DFT results

InGaAsP [I212121], (102) surface
functional: r2SCAN
ionization energy: 5.29 eV